First-principles data

polar orthorhombic (Pca21) HfO2 with Al on 6.25% of the cation sites and compensating vacancies on 1.56% of the O sites, with the dopants filling adjacent cation planes in turn, normal to the polar phase's b axis, stress-free, Hf30Al2O63 cell, uniform polarization reversal with oxygen crossing the cation planes, through Pbcm; r²SCAN+rVV10; mean travel of the anions relative to the cations: 0.770 Å; effective charge of an anion over its travel: -2.02 e
near-interfacial V_O in an amorphous Al₂O₃/SiO₂ bilayer, both layers amorphous, 1.2 Å into the amorphous Al2O3 from interface 1, total charge 0, reaction: the O vacancy + H2 → 2 H on its cations; HISS (remark: one path at one site in one model; not checked against measurements); forward barrier: 0.31 eV; reverse barrier: 2.88 eV; reaction energy (final less initial state): -2.57 eV